TaSn2 [P6222] by PBEsol -> energy of formation 0.01 eV/atom
FeGe2 [I4/mcm, No. 140], Ni_Fe, 1-in-8 replacement by PBEsol -> density of states within about 0.4 eV of the Fermi level 0.543 states/eV per atom, spin polarisation near the Fermi level -26.00 %, net spin moment of the cell 6.238 μB, largest spin moment on one atom 1.271 μB
Ni6Au2Cu2In5 [P3m1], Fe substituting for Ni (site 2 of 6), 1 in 18 by PBEsol -> density of states within about 0.4 eV of the Fermi level 0.602 states/eV per atom, spin polarisation near the Fermi level -8.66 %, net spin moment of the cell 2.815 μB, largest spin moment on one atom 2.622 μB
CdTlFBr2 [P2_1/m, No. 11], atomically thin sheet, layer count 1 by r2SCAN+rVV10 -> electron affinity 3.07 eV
Ni2HfB2 [I4/mmm, No. 139], neutral Ni_B, 25-atom cell, chemical potentials of the pure elements by r2SCAN+rVV10 -> defect formation energy 1.98 eV
Zn3Cd2S3Se2 [Cm, No. 8], neutral v_S (next to 4 Zn), 30-atom cell, chemical potentials of the pure elements by HSE06 (remark: doubtful: it includes the strain energy of another functional's geometry) -> defect formation energy 3.68 eV
PdBaO3 [P6_3mc, No. 186], (11-20) surface plane, film thickness 11.3 Å by HISS -> calculated band gap 3.72 eV
ReNb3Se8 [Cm, No. 8], atomically thin sheet, 2L by r2SCAN+D3(BJ) -> mean distance to the nearest neighbour 2.559 Å, height between the outermost atoms 9.818 Å, mean spacing of the layers 6.446 Å
Ag2CaSiS4 [I222, No. 23] by PET-OMAD-S (machine-learned potential) -> volume 20.4 Å³/atom
L12 Ni3Mn [Pm-3m, No. 221], Mo_Ni, 8.33% Mo-doped by PBEsol+DMFT -> largest lasting moment of a d shell in the paramagnet 3.225 μB, largest instantaneous moment of a d shell 3.461 μB
ScCsS2 [R3m, No. 160], (11-20) surface plane, film thickness 13.4 Å by r2SCAN+rVV10+SOC -> electron affinity 2.00 eV
RbCaSb, (100) film, about 11 Å thick, with Mg for the outermost Ca by vdW-DF3-opt2 -> calculated band gap 0.86 eV
ScAu2AgGa2 [P-3m1], Zr substituting for Sc, 1 in 6 by PET-MAD-S 1.6 (machine-learned potential) -> substitution energy 0.49 eV
ScSbSe2Te [Cm, No. 8], atomically thin sheet, 3L by PET-OMat-S+D3(BJ) (machine-learned potential) -> cleavage energy 0.40 J/m2
LaBaNO [Pca2_1, No. 29], neutral v_La, 32-atom supercell by PBEsol+D3(BJ) -> net spin moment of the cell 3 μB, largest spin moment on one atom 0.733 μB
TiMn2S4 [C2/m, No. 12], (010) surface plane, film thickness 4.9 Å by PBEsol -> surface energy 0.89 J/m2
Ir2Y5, (001) surface slab, thickness ≈ 7 Å, Cu substituted for the outermost Ir by PBEsol -> calculated band gap 0.00 eV
Sr6SiSn2 [P31m], neutral Sn vacancy, 27-atom cell by r2SCAN -> net spin moment of the cell 2 μB, largest spin moment on one atom 0.080 μB
SrPdAgAs2 [P4/nmm] by PBEsol -> energy of formation -0.68 eV/atom
Sn4PtIrCa2 [Amm2, No. 38] by SevenNet-l3i5 (machine-learned potential) -> elastic Debye temperature 153.3 K
CuNi2Co [R-3m, No. 166], (11-20) surface plane, film thickness 4.9 Å by r2SCAN -> surface energy 2.35 J/m2
Cs2BrClF12 [R-3, No. 148] by evGW0@PBEsol -> calculated band gap 7.29 eV
NbS [P3m1, No. 156], F_S, 1-in-18 replacement by r2SCAN -> density of states within about 0.4 eV of the Fermi level 0.601 states/eV per atom
Al6GaP2As5 [R3m, No. 160] by BEEF-vdW -> calculated widest gap near the Fermi level 1.493 eV, calculated gap between filled and empty levels 1.493 eV